formula, symmetry, method, B_0 [GPa]
hexagonal SrCuSb, "P-6m2, No. 187", MACE-MPA-0 (machine-learned potential), 41
InAl4AsSb4, R3m, PET-OMat-S (machine-learned potential), 48
tetragonal CsKCa2As2, "P4mm, No. 99", PET-OMAD-S+D3(BJ) (machine-learned potential), 25
GaAl6BN8, F-43m, PET-MAD-S 1.6 (machine-learned potential), 209
ZrRuZn2, P4/mmm, PET-OMat-S (machine-learned potential), 133
NaSr2InI6, R3, DFT-PBEsol, 16
orthorhombic Mo2Pb3Sb, "Fmm2, No. 42", PET-OMat-S (machine-learned potential), 92
monoclinic Ag2Sc2S3Se, "C2, No. 5", DFT-PBEsol, 61